Simulation summary

Compound	System	Theory	Remark	Result
amorphous Al<sub>2</sub>O<sub>3</sub> with 7.2 OH/nm²	reaction [C5H9O2]* + MoO2Cl2 → Cl* + [C5H9O2]MoO2Cl at a full inhibitor layer of pivalic acid (bound by tBuCOOH + OH* → C5H9O2* + H2O; 3.6 per nm²), less one molecule per cell,, 1.11 nm² periodic slab, gas held at 10 Pa	transition-state theory on rev-vdW-DF2//r2SCAN+rVV10	not checked against measurements; from a constrained structure, not a true saddle; one patch of a glass that a learned potential made; the products lie above the transition state; the slab has a lower form; with estimated vibrations	log10 of the surface reaction rate constant relative to the adsorbed state, k in s⁻¹, T = 400 °C -2.1
methylated a-SiO<sub>2</sub> representing SiOCH, with surface densities of 2.8 nm⁻² for Si-CH<sub>3</sub> and 1.4 nm⁻² for OH	reaction CoCp(CO)2 → Co(C5H5)(CO)* + CO (CoCp(CO)2 = dicarbonyl(cyclopentadienyl)cobalt) at a full inhibitor layer of bis(dimethylamino)dimethylsilane (bound by SiMe2(NMe2)2 + H* → SiC4H12N* + C2H7N; 0.7 per nm²), 1.45 nm² periodic slab, gas held at 10 Pa	transition-state theory on HSE06-D3(BJ)//r2SCAN+rVV10	not checked against measurements; its electronic state is in doubt; one patch of a glass that a learned potential made; the slab may have a lower form; with estimated vibrations	log10 of the surface reaction rate constant relative to the adsorbed state, k in s⁻¹, T = 250 °C -9.6
bare Ru(0001)	reaction Hf(NMe2)4 → Hf(NMe2)3* + NMe2* (Hf(NMe2)4 = tetrakis(dimethylamido)hafnium) at a full inhibitor layer of 1,3-dimethylimidazol-2-ylidene (bound by IMe → C5H7N2* + ½ H2; 3.8 per nm²), 1.57 nm² cell, gas at 10 Pa	transition-state theory on optB88-vdW//r2SCAN+rVV10	not checked against measurements; from a constrained structure, not a true saddle; with estimated vibrations	log10 of the surface reaction rate constant relative to the adsorbed state, k in s⁻¹, T = 250 °C -61.4
dimerized Si(100)-(2×1) surface saturated with one H atom per dimer atom	reaction Si2H6 → SiH2(SiH3)* + H* (opening one of the surface's Si-Si bonds), 1.18 nm² periodic slab, gas held at 10 Pa	transition-state theory on optB88-vdW//r2SCAN+rVV10	r2SCAN+rVV10 missed its lab check on sticking probabilities; with estimated vibrations	log10 of the surface reaction rate constant relative to the adsorbed state, k in s⁻¹, T = 250 °C -7.9
amorphous Si<sub>3</sub>N<sub>4</sub>, surface groups: 4.3 NH<sub>2</sub>/nm² + 4.3 NH/nm²	reaction N-H* + Ru(tmm)(CO)3 → N-Ru(CO)3(tmm·H)* (Ru(tmm)(CO)3 = tricarbonyl(trimethylenemethane)ruthenium) at a full inhibitor layer of acetylacetone (enol) (bound by Hacac + NH2* → C5H7O2* + NH3; 3.4 per nm²), 1.16 nm² periodic slab, gas held at 10 Pa	transition-state theory on rev-vdW-DF2//r2SCAN+rVV10	not checked against measurements; from a constrained structure, not a true saddle; its edge-sharing tetrahedra may be unusually reactive; one patch of a glass that a learned potential made; the slab has a lower form; with estimated vibrations	log10 of the surface reaction rate constant relative to the adsorbed state, k in s⁻¹, T = 250 °C -25.4
bare W(110) surface	reaction H2 → H* + H*, 1.13 nm² periodic slab, gas held at 10 Pa	transition-state theory on rev-vdW-DF2//r2SCAN+rVV10	r2SCAN+rVV10 missed its lab check on barriers; the adsorbed molecule has a nearly broken bond	log10 of the surface reaction rate constant relative to the adsorbed state, k in s⁻¹, T = 250 °C 13.0
clean (100)-oriented TiN surface	reaction [C5H4N]* + Ru(tmm)(CO)3 → [C5H4N]Ru(tmm)(CO)2* + CO (Ru(tmm)(CO)3 = tricarbonyl(trimethylenemethane)ruthenium) at a full inhibitor layer of pyridine (bound by pyridine → C5H4N* + ½ H2; 4.5 per nm²), less one molecule per cell,, 1.78 nm² periodic slab, gas held at 10 Pa	transition-state theory on optB88-vdW//r2SCAN+rVV10	not checked against measurements; from a constrained structure, not a true saddle; with estimated vibrations	log10 of the surface reaction rate constant relative to the adsorbed state, k in s⁻¹, T = 250 °C -33.8
bare Mo(110) surface	reaction toluidine → C7H8N* + H* (by N-H scission; toluidine = p-toluidine), 1.12 nm² periodic slab, gas held at 10 Pa	transition-state theory on rev-vdW-DF2//r2SCAN+rVV10	this method missed its lab check on sticking probabilities; with estimated vibrations	log10 of the surface reaction rate constant relative to the adsorbed state, k in s⁻¹, T = 250 °C 5.4
amorphous HfO<sub>2</sub> with 6.7 OH/nm²	reaction O-[C3H9Si]* + HfCp(NMe2)3 → O-Hf(C5H5)(NMe2)2* + [C3H9Si]NMe2 (HfCp(NMe2)3 = (cyclopentadienyl)tris(dimethylamido)hafnium) at a full inhibitor layer of (dimethylamino)trimethylsilane (bound by SiMe3(NMe2) + H* → SiC3H9* + C2H7N; 2.5 per nm²), 1.19 nm² periodic slab, gas held at 10 Pa	transition-state theory on ωB97M-V//r2SCAN+rVV10	not checked against measurements; a higher saddle may lie on the way; from a constrained structure, not a true saddle; one patch of a glass that a learned potential made; the true top may be higher; with estimated vibrations	log10 of the surface reaction rate constant relative to the adsorbed state, k in s⁻¹, T = 250 °C -15.7
bare Cu(111)	reaction [C4H9O3P]H* + RuCp2 → [C4H9O3P]Ru(C5H5)* + CpH (RuCp2 = bis(cyclopentadienyl)ruthenium) at a full inhibitor layer of butylphosphonic acid (bound by BuPO3H2 → PC4H10O3* + ½ H2; 5.4 per nm²), 1.48 nm² cell, gas at 10 Pa	transition-state theory on optB88-vdW//r2SCAN+rVV10	not checked against measurements; from a constrained structure, not a true saddle; with estimated vibrations	log10 of the surface reaction rate constant relative to the adsorbed state, k in s⁻¹, T = 250 °C -44.3
bare Co(0001) surface	reaction [C6H17N2Si]* + CoCp2 → C5H5* + [C6H17N2Si]Co(C5H5)* (CoCp2 = bis(cyclopentadienyl)cobalt) at a full inhibitor layer of bis(dimethylamino)dimethylsilane (bound by SiMe2(NMe2)2 → SiC6H17N2* + ½ H2; 0.7 per nm²), 1.47 nm² periodic slab, gas held at 10 Pa	transition-state theory on optB88-vdW//r2SCAN+rVV10	not checked against measurements; with estimated vibrations	log10 of the surface reaction rate constant relative to the adsorbed state, k in s⁻¹, T = 250 °C -1.3
Cu<sub>2</sub>O(100) surface bearing 5.6 bridging OH groups per nm², representing the native oxide of copper	reaction aniline → NHPh* + H* (by N-H scission), 1.43 nm² periodic slab, gas held at 10 Pa	transition-state theory on rev-vdW-DF2//r2SCAN+rVV10	this method missed its lab check on sticking probabilities; with estimated vibrations	log10 of the surface reaction rate constant relative to the adsorbed state, k in s⁻¹, T = 250 °C 5.8